Calculated properties

Formula & System & Theory & Remark & Result \\
\hline
MoO₂I adsorbed on the Mo(321) surface & - & rev-vdW-DF2 & this method missed its lab check; some starts fell apart, so it may be short-lived & adsorption energy E_ads (negative = bound) -6.91 eV; E_f (vs. Mo(s), HI(g), H₂O(g), H₂(g)) -5.15 eV \\
BuNH2 adsorbed on bare α-MoO3(010) & coverage 0.77 per nm², intact & r²SCAN+rVV10 & - & adsorption energy (negative if bound) -0.65 eV \\
HfCl₄ on aminated monoclinic HfO₂(001) bearing 3.8 nm⁻² bridging NH₂ and 3.8 nm⁻² bridging OH & molecular adsorption, coverage 0.95 nm⁻² & HSE06-D3//r²SCAN+rVV10 & not checked against measurements; the surface is metastable, as it has a lower form & adsorption energy (negative if bound) -2.65 eV \\
AlMe2Cl adsorbed on bare β-Ga2O3(010) & molecular adsorption, coverage 0.73 nm⁻² & RPBE-D3//r²SCAN+rVV10 & not checked against measurements; counts from the monomer, though the vapour can be largely dimers; the surface is metastable, as it has a lower form; at best metastable, as a reacted form is lower in r2SCAN+rVV10 & adsorption energy (negative if bound) -2.28 eV \\
HfCl₄/Si₀.₅Ge₀.₅(100) with OH bonded to the dimer Si and H bonded to the dimer Ge, alternating from side to side along the row & molecular adsorption, coverage 0.82 nm⁻² & rev-vdW-DF2//r²SCAN+rVV10 & not checked against measurements; one random arrangement of the alloy & adsorption energy (negative if bound) -1.05 eV \\
SiCl₄* on bixbyite In₂O₃(111) fluorinated to 10.1 F per nm² & molecular adsorption, coverage 0.56 nm⁻² & RPBE-D3//r²SCAN+rVV10 & not checked against measurements; one of several forms of this termination; at best metastable, as a reacted form is lower in r2SCAN+rVV10; a bond of the surface opens & adsorption energy (negative if bound) -0.09 eV \\
dicobalt hexacarbonyl tert-butylacetylene adsorbed on hydroxylated monoclinic ZrO2(-111), with 4.5 bridging OH per nm² & molecular adsorption, coverage 0.75 nm⁻² & RPBE-D3//r²SCAN+rVV10 & not checked against measurements; at best metastable, as a reacted form is lower in r2SCAN+rVV10 & adsorption energy (negative if bound) -1.00 eV \\
MeNH2 adsorbed on bare Ge(100), with buckled dimers (p(2×2)) & molecular adsorption, coverage 0.78 nm⁻² & RPA@PBEsol//r²SCAN+rVV10 & this method missed its lab check & adsorption energy (negative if bound) -1.33 eV \\
HI* on Al-terminated θ-CuAl₂(001) & - & RPBE//rev-vdW-DF2 & the same calculation in rev-vdW-DF2 missed its lab check; some starts fell apart, so it may be short-lived & adsorption energy E_ads (negative = bound) 0.00 eV \\
BMe3 adsorbed on bare Si(100), with buckled dimers (p(2×2)) & molecular adsorption, coverage 0.85 nm⁻² & rev-vdW-DF2//r²SCAN+rVV10 & the same calculation in r2SCAN+rVV10 missed its lab check; at best metastable, as a reacted form is lower in r2SCAN+rVV10 & adsorption energy (negative if bound) -0.64 eV \\
CO on low-cristobalite SiO₂(101) with OSiMe3 and OH densities of 2.4 and 2.4 per nm², respectively & molecular adsorption, coverage 0.61 nm⁻² & ωB97M-V//r²SCAN+rVV10 & not checked against measurements; one of several forms of this termination & adsorption energy (negative if bound) -0.28 eV \\
Si-terminated C49-TiSi₂(021) slab (cell edges a < c < b) with adsorbed SiBr₃I & - & rev-vdW-DF2 & this method missed its lab check & adsorption energy E_ads (negative = bound) -0.62 eV; formation energy ΔE_f with respect to gaseous HBr, SiH₄, HI and H₂ -3.53 eV \\
SiH3(NMe2) adsorbed on bare bixbyite Y2O3(111) & molecular adsorption, coverage 0.52 nm⁻² & ωB97M-V//r²SCAN+rVV10 & not checked against measurements & adsorption energy (negative if bound) -1.84 eV \\
HfCl₄/Cu(100), clean surface & molecular adsorption, coverage 0.99 nm⁻² & rev-vdW-DF2 & the same calculation in r2SCAN+rVV10 missed its lab check & adsorption energy (negative if bound) -1.14 eV \\
AlMe3 adsorbed on chlorinated rutile TiO2(110), with 2.6 terminal Cl and 2.6 bridging Cl per nm² & molecular adsorption, coverage 0.87 nm⁻² & HSE06-D3//r²SCAN+rVV10 & not checked against measurements; depends on the slab's thickness; counts from the monomer, though the vapour can be largely dimers; at best metastable, as a reacted form is lower in r2SCAN+rVV10 & adsorption energy (negative if bound) -1.35 eV \\
hexafluorobutadiene adsorbed on bare InP(110) & molecular adsorption, coverage 0.68 nm⁻² & RPBE-D3//r²SCAN+rVV10 & the same calculation in r2SCAN+rVV10 missed its lab check & adsorption energy (negative if bound) -0.83 eV \\